Computed values

Ag$_2$NiCo$_5$ [No. 8], neutral Ag vacancy (next to 2 Ag and 11 Co), 24-atom cell, from the pure elements by r2SCAN meta-GGA (remark: doubtful: it includes the strain energy of another functional's geometry) → formation enthalpy 0.53 eV
CoCuAs [No. 129], substitutional Sn on the As site, 1 in 8 by PET-OMat-S (machine-learned potential) → ΔE$_{sub}$ 0.63 eV
Cu$_8$Co(100) [No. 139], 11.3 Å film by HSE06 hybrid DFT (remark: doubtful: it includes the strain energy of another functional's geometry) → surface energy γ 1.54 J m⁻²
CuPd$_6$Fe$_2$ [No. 69] by DFT (PBEsol) → unit-cell parameter a 3.885 Å, b 10.90 Å, cell length c 11.65 Å, crystal density 10.96 g/cm³, average nearest-neighbour interatomic distance 2.580 Å, shortest nearest-neighbor distance 2.572 Å
Mg2Sc2Ag3Zn [P-4m2] by HSEsol → density of states N(E) averaged over approximately E$_F$ ± 0.4 eV 0.474 states/eV per atom
Sn$_6$ZnMgO$_8$, isolated sheet by MACE-MPA-0 (machine-learned potential) → formation energy per atom -1.51 eV/atom
AlCu$_4$Hf [No. 216], substitutional Au on the Cu site, 1 in 16 by r2SCAN meta-GGA → density of states N(E) averaged over approximately E$_F$ ± 0.4 eV 0.416 states/eV per atom
ScMo2AlIn3 [Fmm2] by r2SCAN meta-GGA → transverse elastic wave velocity in the polycrystal 2.896 km s⁻¹, θ$_D$ from elastic constants 359.3 K
In$_3$Rh$_2$La$_3$(010) [No. 12], 7.2 Å film by HSE06 hybrid DFT → workfunction 3.33 eV
Zr$_2$BiNaO$_6$ [No. 146], substitutional N on the O site (4-fold site), 1 in 18 by DD-RSH-CAM → calculated widest band gap in the vicinity of the Fermi level 3.332 eV, calculated occupied-unoccupied gap 3.332 eV, net magnetic moment of the simulation cell (spin only) 1 μ_B, largest local spin magnetic moment μ$_{spin}$ 0.793 μ_B
AlRuSr$_2$O$_6$ [No. 225], substitutional Na on the Sr site, 1 in 8 by SCAN+rVV10 (remark: not the ground state; doubtful: it includes the strain energy of another functional's geometry) → ΔE$_{sub}$ 4.41 eV
GaInNAs(010) [No. 8], 9.2 Å film by rev-vdW-DF2 → ionisation energy 4.63 eV